DFT results

formula & symmetry & functional & incompressibility [GPa] \\
\hline
PtPdMo₃N & P2₁3, cubic & DFT-r2SCAN & 299 \\
GaZr₄C₂ & P6₃/mmc, hexagonal & DFT-r2SCAN & 132 \\